Computed values

mBJ predicts that Sr3ZrHf2O9 (space group Cmmm, No. 65) (remark: doubtful) has a m_h* (harmonic average over directions) of 1.469 m_0.
DFT-PBEsol predicts that RuNiSi4 (space group R-3m, No. 166) has a lattice parameter a of 3.862 angstrom, a lattice parameter c of 19.38 angstrom, a ρ of 5.416 g/cm^3, an avg. NN distance r_NN of 2.352 angstrom and a minimum interatomic distance of 2.325 angstrom.
DFT-PBEsol predicts that neutral antisite zirconium on the iron sublattice (Zr(Fe)) in C15 ZrFe2 (space group Fd-3m, No. 227) (24 atoms per supercell) has an average outward relaxation of the first-neighbor shell around the defect of 0.080 angstrom and a greatest distance moved by any host atom of 0.095 angstrom.
DFT-PBE predicts that the (0001) facet of hcp cobalt (film 11.9 angstroms in thickness) has a net magnetization of 1.64 μB per atom.
DFT (LDA) gives TiSiN2S (space group Cm, No. 8) (remark: doubtful: it includes the strain energy of another functional's geometry) a ΔE_f of -1.33 eV per atom.
DFT-r2SCAN gives the (311) facet of magnesium (space group Fm-3m, No. 225) (film 8.1 angstroms in thickness) a N(E) within ~0.2 eV of E_F of 0.461 states/eV per atom.
DFT-r2SCAN gives a sheet of W2SeTe3 (space group Pm) (1 layer) (remark: doubtful) an electron affinity χ of 4.49 eV.
DFT (LDA) predicts that Sb substituting for Pb (next to 6 S) in Pb3S2Se (space group P-3m1) (1 in 12) (remark: doubtful: it includes the strain energy of another functional's geometry) has a ΔE_sub of 1.10 eV.